First-principles data

Within HISS, a Ge vacancy near the interface of coherently strained Si0.5Ge0.5 on a Si(001) substrate (7.7 Å inside the Si0.5Ge0.5 at interface 1, a site bonded to 3 Ge and 1 Si, Fermi level at Si0.5Ge0.5 VBM, with Ge as reservoir) (remark: one site in one model; the defect moves or rebonds away from this site; not checked against measurements) is found to have a defect formation energy in charge state -2 of 4.73 eV.